EuZnB$_5$O$_{10}$ (P2$_1$/c, monoclinic) | DFT (r2SCAN) | average volume of europium atoms by Bader partitioning: 14.5 Å^3 | average volume of zinc atoms by Bader partitioning: 9.4 Å^3 | average volume of boron atoms by Bader partitioning: 1.3 Å^3 | average volume of oxygen atoms by Bader partitioning: 12.4 Å^3
HfFeCoSi$_2$ (I-4m2, tetragonal) | DFT (r2SCAN) | average volume of hafnium atoms by Bader partitioning: 13.3 Å^3 | average volume of iron atoms by Bader partitioning: 12.9 Å^3 | average volume of cobalt atoms by Bader partitioning: 13.1 Å^3 | average volume of silicon atoms by Bader partitioning: 13.4 Å^3
SrCu$_2$Ag$_3$ (P6/mmm, hexagonal) | DFT (r2SCAN) | average volume of strontium atoms by Bader partitioning: 19.6 Å^3 | average volume of copper atoms by Bader partitioning: 16.1 Å^3 | average volume of silver atoms by Bader partitioning: 21.4 Å^3
TiPdIn$_2$ (Cmcm, orthorhombic) | DFT (r2SCAN) | average volume of titanium atoms by Bader partitioning: 13.7 Å^3 | average volume of palladium atoms by Bader partitioning: 21.9 Å^3 | average volume of indium atoms by Bader partitioning: 21.3 Å^3